DFT results

| crystal | symmetry | method | remark | ΔEf [eV/atom] |
|---|---|---|---|---|
| Cs₃Rb₂LiSb₂ | R3̄m, No. 166 | DFT-LDA | doubtful: it includes the strain energy of another functional's geometry | -0.49 |
| Zn2SnSiAs4 | I-4 | GGA-PBEsol | - | -0.16 |
| Cs3TaS4 | I-43m | PET-OMat-S (machine-learned potential) | - | -1.28 |
| VCo₃Ga₄ | P4/mmm, No. 123 | MACE-MPA-0 (machine-learned potential) | - | -0.25 |